DFT results

Na4 S8 U3 (R-3m); r2SCAN+rVV10; net magnetic moment: 0.40 μB/atom